Computed values

According to harmonic transition-state theory on r2SCAN+rVV10//rev-vdW-DF2, the elementary step MoO₂Br₂* → MoOBr₂* + O* on Br-covered Mo(110) with 3.6 preadsorbed Br atoms per nm² (A = 1.12 nm²) (remark: the same calculation in rev-vdW-DF2 missed its lab check on clean surfaces' barriers; the layer rearranges into a higher form than its reference, and a lower one may exist; it may split as it lands; may be too fast, as any rise to the separated fragments isn't counted) has a decadic logarithm of the forward rate coefficient in s⁻¹ at 200 °C of 4.3, a decadic logarithm of the forward rate coefficient in s⁻¹ at 300 °C of 5.8 and a decadic logarithm of the forward rate coefficient in s⁻¹ at 400 °C of 6.9. At the harmonic transition-state theory on r2SCAN+rVV10//rev-vdW-DF2 level, formation of cyclo[CH₂CH₂CH₂CHCHCH]* and H* from cyclo[CH₂CH₂CH₂CH₂CHCH]* on the Ru(101̄5) facet (remark: the same calculation in rev-vdW-DF2 missed its lab check on barriers) shows a decadic logarithm of the forward rate coefficient in s⁻¹ at 200 °C of 13.0, a decadic logarithm of the forward rate coefficient in s⁻¹ at 300 °C of 13.1, a decadic logarithm of the forward rate coefficient in s⁻¹ at 400 °C of 13.1, a log10 of the reverse rate constant in s⁻¹ at 300 °C, per site at unit coverages of 6.2 and a log10 γ at 300 °C, γ = reaction probability per gas-surface collision of 0.0. According to HSE06 on r2SCAN+rVV10 geometries, tetragonal (P42/nmc) Hf0.5Zr0.5O2 with B on 6.25% of the cation sites and compensating vacancies on 1.56% of the O sites (stress-free, one quasi-random Hf15Zr15B2O63 cell) (remark: not checked against measurements; the tetragonal cell is distorted, and is tetragonal only on average) has a highest occupied level relative to that of the polar Pca2_1 phase, aligned at the anions of 0.03 eV and a lowest unoccupied level relative to that of the polar Pca21 phase, aligned at the anions of 0.25 eV. According to r2SCAN with semicore states, an In atom (bonded to 5 O at 2.05 to 2.20 Å) in a-InGaZnO₄ at a low density of 4.75 g/cm³ (defect-free quenched configuration #7) (remark: such values missed their lab check, which had only other elements; a learned potential made the glass) has a ¹¹⁵In nuclear quadrupole coupling constant (C_Q) of 392 MHz. At the r2SCAN+rVV10//rev-vdW-DF2 level, the elementary step RuO₃(OH)* → RuO₄* + H* on the Ru/Si-terminated (110) surface of RuSi in the CsCl structure type (remark: the same calculation in rev-vdW-DF2 missed its lab check) shows a forward activation barrier from the adsorbed reactant of 1.26 eV. According to PBEsol + Landauer transport, chlorine substituted on the Al sublattice at the symmetric (112)[1-10] tilt grain boundary in θ-CuAl2 (number of solute atoms per unit GB area = 1.21 nm⁻²) (remark: the same calculation in r2SCAN missed its lab check on pure metals' clean boundaries; may include another fault beside the boundary; a lower structure may exist; may not be converged) has a ΔγGB (specific resistance change from the clean GB) of 0.204 fΩ m², an AR of 0.720 fΩ m², a mean electron reflectivity of 42.5 % and a Landauer conductance per unit area of 0.5905 ×10¹⁵ S/m². At the ωB97M-V/SMD//B3LYP-D4 level, the fourth intermediate in the aqueous cleavage of the Hf-O bond of Hf(OH)2F-OHf(OH)3 (a cluster model of HfO2) by H2O2 (keeping its O-O bond) (3 further explicit waters, etchant at 1 mol/L, a path on which the metal first binds the new group; at this point: with the bond whole and a new group other than water on the metal) shows a Wiberg bond index (WBI) for the Hf-O bond to the departing group of 0.20, an IAO net charge q(Hf) of the central atom of 1.81 e and an IAO partial charge of the leaving oxygen atom of -0.68 e. According to ωB97M-V/C-PCM//B3LYP-D4, hydrolytic Si–N scission mediated by aqueous H₃PO₄ in a Si(NH₂)₃-N(SiH₃)₂ cluster representing silicon nitride (3 extra explicit H2O, [etchant] = 1 M, associative pathway) (remark: this method missed its lab check; in ωB97M-V/SMD it lies below a neighboring minimum, so is no barrier from that side) has a ΔG‡ for H transfer via TS3 measured from the separated reactants at 25 °C of -31.3 kJ/mol. At the binary-encounter-Bethe (BEB) theory on Hartree-Fock orbitals with an ωB97M-V threshold level, gaseous NC4H8 (name: the neutral radical of the pyrrolidino ligand) (remark: not checked against measurements) shows a Maxwellian-averaged ionization rate coefficient at an electron temperature of 2 eV of 2e-16 m³/s, a Maxwellian-averaged ionization rate coefficient at an electron temperature of 3 eV of 1.7e-15 m³/s, a Maxwellian-averaged ionization rate coefficient at an electron temperature of 5 eV of 1.3e-14 m³/s and a Maxwellian-averaged ionization rate coefficient at an electron temperature of 10 eV of 7.2e-14 m³/s. At the GGA-PBEsol level, the band of the rock of CH3 bonded to O (2 modes per cell) at the reacting site after the step O-H* + Hf(MeCp)2Me(OMe) → O-Hf(MeCp)2(OMe)* + CH4 on hydroxylated α-Al2O3(0001), with 15.3 bridging OH per nm² (1.4 nm² cell) (remark: such values missed their lab check in r2SCAN+rVV10; the product may have lower forms) shows an intensity-weighted mean harmonic frequency of 1160 cm^-1. According to LAK + Landauer transport, Mo at the Σ3 (111)[1-10] symmetric tilt grain boundary (coherent twin) in fcc Cu (substituting for Cu, 1.51 solute atoms per nm²) (remark: the same calculation in r2SCAN missed its lab check on pure metals' clean boundaries; the solute hardly binds there; the solute's site lies off the boundary plane; may not be converged) has a ΔγGB (specific resistance change from the clean GB) of 0.482 fΩ m², an AR of 0.507 fΩ m², a mean electron reflectivity of 36.1 % and a Landauer conductance per unit area of 0.7120 ×10¹⁵ S/m². At the ωB97M-V//r2SCAN+rVV10 level, the reaction O-H* + Hf(NMe2)4 → O-Hf(NMe2)3* + HNMe2 (Hf(NMe2)4 = tetrakis(dimethylamido)hafnium) at a full inhibitor layer of aniline (bound by aniline + OH* → C6H6N* + H2O; 2.3 per nm²) on hydroxylated m-ZrO₂(1̄11), bridging OH coverage 4.5 nm⁻² (supercell area of 1.33 nm²) (remark: not checked against measurements) shows a reaction energy from the separated reactants to the adsorbed products of -1.79 eV and a reaction energy between isolated reactants and isolated products of -1.31 eV. At the HSE06 on r2SCAN geometries level, a Zn atom (bonded to 4 O at 1.91 to 2.04 Å) in In-Ga-Zn oxide (amorphous, 4:2:3 metal atomic ratio) (defect-free quenched configuration #5) (remark: such values missed their lab check; a learned potential made the glass) shows a C_Q (e²qQ/h) of ⁶⁷Zn of -19.3 MHz. At the r²SCAN level, an In atom (bonded to 6 O; 3.75 Å from the defect) at interstitial H (charge -1; as H on metal; nearest metals Zn at 1.8 Å, In at 1.8 Å, Ga at 2.3 Å, Zn at 2.6 Å and In at 3.5 Å) in In-Ga-Zn oxide (amorphous, 3:1:2 metal atomic ratio) (remark: such values missed their lab check, which had only other elements; a learned potential made the glass; usually not the lowest form at this charge) shows a ¹¹⁵In nuclear quadrupole coupling constant (C_Q) of -64 MHz and an electric-field-gradient (EFG) asymmetry η of 0.57. According to harmonic transition-state theory on rev-vdW-DF2, the formation of TiBr* and an adsorbed nitrogen atom from TiNBr* on nitrogen/titanium-terminated TiN(100) (remark: this method missed its lab check on barriers; the saddle has no imaginary mode on a rigid slab) has a decadic logarithm of the forward rate coefficient in s⁻¹ at 200 °C of -20.6, a decadic logarithm of the forward rate coefficient in s⁻¹ at 300 °C of -14.9, a decadic logarithm of the forward rate coefficient in s⁻¹ at 400 °C of -10.9 and a log10 of the reverse rate constant in s⁻¹ at 300 °C, per site at unit coverages of 11.0. At the r2SCAN+rVV10 level, Sr₂TiO₄ in the Ruddlesden-Popper structure (epitaxial (001) film at 0% misfit strain, I4/mmm symmetry, axes referred to the undistorted Ruddlesden-Popper cell, a ≤ b) (remark: not checked against measurements) shows a cell length a of 3.876 Å, a cell parameter along the b axis of 3.876 Å, a lattice parameter c of 12.556 Å, a volume per f.u. of 94.31 Å^3 and a mean metal–anion–metal bridging angle between octahedra of 180.0 degrees. At the PBE0-D3(BJ) level, gaseous Al(CH3CH(CH2)CH3)2Br shows an Al-Br coordination bond length, from central Al to ligand Br of 2.281 Å, an Al-C coordination bond length, from central Al to ligand C of 1.953 Å, a Knizia IAO charge on the central Al atom of 1.00 e and a partial atomic charge of the central Al by Bader partitioning of 2.27 e. According to scalar-relativistic r2SCAN, a free pair of neutral magnesium and copper atoms (energetically lowest electronic state obtained) has an energy of the highest occupied orbital at an internuclear distance of 0.45 Å of -3.72 eV, an energy of the highest occupied orbital at an internuclear distance of 0.5 Å of -4.38 eV, an energy of the highest occupied orbital at an internuclear distance of 0.6 Å of -5.02 eV, an energy of the highest occupied orbital at an internuclear distance of 0.7 Å of -4.59 eV, an energy of the highest occupied orbital at an internuclear distance of 0.8 Å of -4.52 eV and an energy of the highest occupied orbital at an internuclear distance of 0.9 Å of -4.13 eV. At the LAK on r2SCAN geometries level, an O atom (bonded to 4 In; 3.86 Å from the defect) at an O vacancy (charge +2; the missing O was bonded to 3 In; nearest metals In at 2.2 Å, In at 2.2 Å, In at 2.7 Å, In at 3.4 Å and In at 3.6 Å) in In-Ga-Zn oxide (amorphous, 3:1:1 metal atomic ratio) (remark: such values missed their lab check; a learned potential made the glass; includes a lasting rearrangement of the glass) shows an electric quadrupole coupling constant C_Q of the O-17 nucleus of 1.73 MHz. At the r²SCAN level, an O atom (bonded to 1 In and 2 Ga; to 3 Ga without the defect; 1.52 Å from the defect) at an O vacancy (charge +2; the missing O was bonded to 1 In and 2 Ga; nearest metals Ga at 1.7 Å, Ga at 1.8 Å, In at 2.1 Å, Ga at 3.0 Å and Ga at 3.2 Å) in In-Ga-O in the amorphous phase (In:Ga at. ratio 1:1) (remark: not checked against measurements; a learned potential made the glass; without the cell's charged background, about 0.2 eV higher per unit of positive charge; with the core hole its sign may differ) shows an O 1s binding energy shift in the initial-state approximation, relative to the O mean in the pristine film of -0.07 eV and an initial-state contribution to the O 1s binding energy shift, referenced to the same atom with no defect present of -0.44 eV. At the r²SCAN level, Al₂Ti₅C₃ MAX phase shows an a (hexagonal axes) of 3.063 Å and a hexagonal lattice constant c of 48.525 Å. At the GGA-PBEsol level, an isolated Ir adatom at a close-packed step edge of Rh(100) shows a ΔE(terrace → step foot) of -0.534 eV. At the r2SCAN-D4//ωB97X-D3(BJ) level, gaseous PtBr2(CO)2 (name: dibromodicarbonylplatinum) (remark: not checked against measurements) shows an IP_vert of 9.34 eV, an IE_ad of 9.16 eV, an EA_vert of 1.26 eV, an adiabatic EA of 2.06 eV and a vertical detachment energy of the anion of 2.97 eV. According to r2SCAN-D4//rev-vdW-DF2, solid Zr(C13H14)Br2 (C13H14 has SMILES CC(C)(c1ccc[cH-]1)c1ccc[cH-]1) (P21/m molecular crystal with 2 formula units in the primitive unit cell) (remark: the same calculation in rev-vdW-DF2 missed its lab check on differences between like compounds; melting and decomposition are ignored; this method overstates metal-organics' vapor pressures, on average over tenfold) has a decadic logarithm of the saturation pressure p_sat in Pa at 25 °C of -2.6, a decadic logarithm of the saturation pressure p_sat in Pa at 150 °C of 2.7, a decadic logarithm of the saturation pressure p_sat in Pa at 200 °C of 4.0, a decadic logarithm of the saturation pressure p_sat in Pa at 250 °C of 5.1 and a sublimation point at 1 Torr of 405 K.